Computed values

Fe2CoNi (space group Pmma) (+2% biaxial strain in the (010) plane) was studied in GGA-PBEsol, where its net magnetic moment equals 1.81 μB per atom.
iron(III) tantalate (space group No. 35) was studied in LDA+U (remark: not the ground state), where its net magnetic moment equals 0.83 μB per atom.
Co5Pd2 (space group No. 12) (ε_biax = +3% in the (100) plane, all other strains zero) was studied in GGA-PBEsol, where its net magnetic moment equals 1.33 μB per atom.
Within GGA-PBE, BaCuCoAs2 (space group No. 119) is found to have a net magnetic moment of 0.16 μB per atom.
A sheet of titanium tribromide (-0.75% equibiaxial in-plane strain) was studied in HSE06, where its net magnetic moment equals 0.25 μB per atom.
Within r²SCAN, CoAgRu2 (space group No. 191) is found to have a net magnetic moment of 1.63 μB per atom.
Within LDA, CrPtTe4 (space group No. 10) (at p = 8 GPa) is found to have a net magnetic moment of 0.45 μB per atom.
AgNiP2O7 (space group No. 9) was studied in PBE+U, where its net magnetic moment equals 0.09 μB per atom.
Within r²SCAN, spinel CuCrTiS4 (space group No. 74) (ε_biax = +1% in the (100) plane, all other strains zero) is found to have a net magnetic moment of 0.43 μB per atom.
Within GGA-PBE, K4CrPtF12 (space group R-3m) (+1.5% biaxial strain in the (0001) plane, other dimensions held) is found to have a net magnetic moment of 0.11 μB per atom.
Within PW91, FePdB2 (space group No. 38) is found to have a net magnetic moment of 0.36 μB per atom.
Within GGA-PBEsol, Ba2RuSnO6 (space group No. 12) (in the unit cell of Sr2RuSnO6) is found to have a net magnetic moment of 0.20 μB per atom.